Simulation summary

formula & space group & case & expt. & theory & remark & result \\
\hline
Si3P2S3 & Fm-3m & carriers: electrons & - & HSE06 with spin-orbit coupling where it matters, over all directions & - & electron effective mass 0.61 m0 \\
SnZr4B2N2 & P-6m2 & - & - & PBEsol & - & shear modulus μ 121 GPa; E 301 GPa \\
AlInS2 & C2/c & - & - & HSE06 & - & calculated Eg^dir 2.21 eV \\
Sn2Se3 & R-3m & - & - & r2SCAN+rVV10 & - & ΔEf -0.43 eV/atom \\
PtRuTiMg(1 1 1) surface & F-43m & - & - & r²SCAN & - & E_surf 2.51 J/m^2 \\
MgSiO3 & P-1 & - & MgSiO3 (enstatite, Pbca): formation enthalpy -1548.9 kJ/mol (298 K) & r²SCAN & - & ΔEf -3.03 eV/atom \\
Sn5As6(0001) surface & P3m1 & - & - & r²SCAN & - & E_surf 0.03 J/m^2 \\
Hg23Mg7CuGdTe32 & Cm & - & - & r2SCAN+rVV10 & the magnetic order is undecided & highest magnetic moment on any atom 7.06 μ_B; spontaneous magnetization 0.04 T; magnetic energy difference ΔE = E_other − EFM (lowest-energy other order) 0.0 meV per magnetic atom \\